r2SCAN gives tetragonal BaNd<sub>2</sub>Sc<sub>2</sub>O<sub>7</sub> in P4<sub>2</sub>/mnm (T/K = 600) a third-order force as a percentage of the second-order force for classical thermal displacements of 19, a percentage of the inverse lifetime of heat-carrying phonons due to four-phonon collisions of 9 and a percent of lattice heat conduction due to interband phonon tunneling of 35. r2SCAN gives hexagonal La<sub>2</sub>RhSi<sub>3</sub> in P6/mmm a superconducting Tc (mu* = 0.10) of 0.00 K and a superconducting Tc (mu* = 0.16) of 0.00 K. r2SCAN predicts that cubic Na<sub>4</sub>Al<sub>3</sub>Ge<sub>3</sub>O<sub>12</sub>Br in P-43n has a C<sub>11</sub> of 80.7 GPa, a C<sub>12</sub> of 44.9 GPa and a C<sub>44</sub> of 31.0 GPa. HSE06 with spin–orbit coupling predicts that holes in Ca2Ga2GeO7 in P21 (remark: The holes are so heavy that they may hop rather than move in bands, which the calculation assumes) has a peak τ-scaled power factor σS²/τ at room temperature of 6.1 ×10¹⁰ W/(m K² s), a peak τ-scaled power factor σS²/τ at 600 K of 9.7 ×10¹⁰ W/(m K² s) and a peak τ-scaled power factor σS²/τ at 900 K of 10 ×10¹⁰ W/(m K² s). r2SCAN gives AlZnLa3S7 in #173 (for T = 300 K) a third-order force as a percentage of the second-order force for classical thermal displacements of 18, a percentage of the inverse lifetime of heat-carrying phonons due to four-phonon collisions of 7 and a percent of lattice heat conduction due to interband phonon tunneling of 11. r2SCAN predicts that monoclinic Sc<sub>8</sub>Te<sub>3</sub> in C2/m has a V/N of 24.1 Å³ per atom. r²SCAN+rVV10 and r²SCAN predicts that AsS2 in C2 (remark: signs depend on the cell's orientation) has a piezo constant e14 of 0.01 C/m2, a piezo constant e16 of 0.15 C/m2, a piezo constant e21 of 0.15 C/m2, a piezo constant e22 of 1.02 C/m2, a piezo constant e23 of 0.06 C/m2 and a piezo constant e25 of 0.04 C/m2. HSE06 with spin–orbit coupling predicts that electron carriers in orthorhombic BaAg<sub>2</sub>ZrS<sub>4</sub> in I222 has a thermopower S with 1e+18 carriers/cm³ at 900 K of -681 μV/K, a thermopower S with 1e+19 carriers/cm³ at 900 K of -483 μV/K, a thermopower S with 1e+20 carriers/cm³ at 900 K of -290 μV/K and a thermopower S with 1e+21 carriers/cm³ at 900 K of -127 μV/K. HSE06 predicts that orthorhombic Ba<sub>3</sub>Ti<sub>2</sub>O<sub>7</sub> in Fmm2 has a high-frequency dielectric constant of 4.49, a n of 2.12, a birefringence Δn of 0.040, an optical reflectivity at photon energies below E<sub>g</sub> of 0.129 and a high-frequency polarizability α<sub>∞</sub> of 22.2 Å³ per formula unit. r²SCAN with spin–orbit coupling predicts that electron carriers in monoclinic barium disulfide in C2/c has a thermopower S with 1e+18 carriers/cm³ at 900 K of -769 μV/K, a thermopower S with 1e+19 carriers/cm³ at 900 K of -570 μV/K, a thermopower S with 1e+20 carriers/cm³ at 900 K of -372 μV/K and a thermopower S with 1e+21 carriers/cm³ at 900 K of -169 μV/K. r²SCAN+rVV10 gives I-copper tungsten selenide an avg. on-site spring constant k of Cu of 99 N/m, an avg. on-site spring constant k of W of 439 N/m and an avg. on-site spring constant k of Se of 158 N/m. HSE06 with spin–orbit coupling gives holes in TlBS2 in R-3m a peak τ-scaled power factor σS²/τ at room temperature of 19 ×10¹⁰ W/(m K² s), a peak τ-scaled power factor σS²/τ at 600 K of 27 ×10¹⁰ W/(m K² s) and a peak τ-scaled power factor σS²/τ at 900 K of 31 ×10¹⁰ W/(m K² s). r²SCAN+U predicts that tetragonal CoAsO<sub>4</sub> in I4<sub>1</sub>md (remark: signs depend on the cell's orientation) has a piezo constant e15 of -0.38 C/m2, a piezo constant e31 of 0.03 C/m2 and a piezo constant e33 of -0.06 C/m2. r2SCAN predicts that DyOF in R-3m has an avg. on-site spring constant k of Dy of 246 N/m, an avg. on-site spring constant k of O of 195 N/m and an avg. on-site spring constant k of F of 102 N/m. r2SCAN predicts that orthorhombic LaIn<sub>2</sub> in Imma has a dν/dP of the highest-wavenumber mode of 4.4 cm-1/GPa, a mode gamma of the highest-energy phonon of 1.60, a minimum mode Grüneisen parameter for frequencies at or above 50 cm-1 of 1.3 and an incompressibility of 57 GPa. HSE06 with spin–orbit coupling predicts that p-type transport in rhombohedral MgCd<sub>4</sub>Se<sub>5</sub> in R3m has a (S²σ/τ)_max at room temperature subject to abs(S) ≥ 100 μV/K of 3.1 ×10¹⁰ W/(m K² s) and a (S²σ/τ)_max at T = 600 K subject to abs(S) ≥ 100 μV/K of 13 ×10¹⁰ W/(m K² s). HSE06 with spin–orbit coupling gives electron carriers in monoclinic strontium pyroniobate in C2/m a thermopower S with 1e+18 carriers/cm³ at 900 K of -785 μV/K, a thermopower S with 1e+19 carriers/cm³ at 900 K of -586 μV/K, a thermopower S with 1e+20 carriers/cm³ at 900 K of -388 μV/K and a thermopower S with 1e+21 carriers/cm³ at 900 K of -185 μV/K. r2SCAN predicts that trigonal potassium hexafluoropalladate(IV) in P-3m1 (T/K = 300) has an a-axis lattice thermal conductivity of 1.1 W/m-K, a lattice thermal conductivity along the b axis of 1.1 W/m-K and a phonon thermal conductivity parallel to c of 1.0 W/m-K. r2SCAN gives hexagonal Ti<sub>4</sub>SiN<sub>3</sub> in P6<sub>3</sub>/mmc (T/K = 600) a Λ<sub>median</sub> of heat-carrying phonons of 17 nm, a median v<sub>g</sub> of heat-carrying phonons of 4.2 km s⁻¹ and a median phonon lifetime (heat-carrying modes) of 4.1 ps. r²SCAN+rVV10 predicts that trigonal Mn<sub>2</sub>Ga<sub>2</sub>S<sub>5</sub> in P-3m1 (T/K = 300) has a median group speed of heat-carrying modes in the direction of poorest heat conduction of 1.4 km s⁻¹ and a median heat-carrier lifetime in the least thermally conductive direction of 82 ps. HSE06 with spin–orbit coupling predicts that p-type transport in orthorhombic ScRhSi<sub>2</sub> in Pnma has a thermopower S with 1e+18 carriers/cm³ at room temperature of 0 μV/K, a thermopower S with 1e+19 carriers/cm³ at room temperature of 0 μV/K, a thermopower S with 1e+20 carriers/cm³ at room temperature of -1 μV/K and a thermopower S with 1e+21 carriers/cm³ at room temperature of 2 μV/K. HSE06 with spin–orbit coupling predicts that p-type transport in monoclinic Ba<sub>3</sub>Zn<sub>2</sub>As<sub>4</sub> in C2/m has a thermopower S with 1e+18 carriers/cm³ at 900 K of -12 μV/K, a thermopower S with 1e+19 carriers/cm³ at 900 K of -7 μV/K, a thermopower S with 1e+20 carriers/cm³ at 900 K of 37 μV/K and a thermopower S with 1e+21 carriers/cm³ at 900 K of 32 μV/K. r²SCAN with spin–orbit coupling predicts that cubic Mg<sub>6</sub>Bi<sub>2</sub>AsN in Fm-3m (remark: The undoped crystal's own electrons and holes change the coefficient by 10 μV/K or more up to 10¹⁸ per cm³ at 600 K and up to 10¹⁹ at 900 K, and the second set's often at heavier doping and lower temperature too. Those values, of which some even have their sign reversed, hang on the gap, and on giving electrons and holes the same relaxation time. r2SCAN usually makes a gap too narrow. HSE06 gives these bands a gap of 0.39 eV) has an undoped Seebeck coefficient at room temperature in the density-of-states scattering model of -526 μV/K, an undoped Seebeck coefficient at 600 K in the density-of-states scattering model of -247 μV/K and an undoped Seebeck coefficient at 900 K in the density-of-states scattering model of -163 μV/K. r²SCAN+U predicts that Cr2VO5 in I41/amd (at 600 K) has a lattice thermal conductivity (k<sub>L</sub>) of 7.2 W/m-K, a lattice thermal conductivity without isotope scattering of 7.2 W/m-K, a lattice thermal conductivity κ<sub>L</sub> for 100 nm grains of 5.8 W/m-K, a lattice thermal diffusivity α<sub>L</sub> of 2.3 mm²/s, a ρc_v of 3.18 MJ/(m³ K) and a heat-capacity-weighted relative anharmonic linewidth (% of phonon frequency) of 3.4.